Computed values

With r²SCAN, we obtain for PZT 20/80 [Cmm2, #35] a vibrational Helmholtz energy A_vib at 50 K of 56 meV atom⁻¹, a vibrational Helmholtz energy A_vib at 100 K of 53 meV atom⁻¹, a vibrational Helmholtz energy A_vib at 200 K of 39 meV atom⁻¹, a vibrational Helmholtz energy A_vib at 298 K of 17 meV atom⁻¹, a vibrational Helmholtz energy A_vib at 600 K of -88 meV atom⁻¹ and a vibrational Helmholtz energy A_vib at 1000 K of -283 meV atom⁻¹.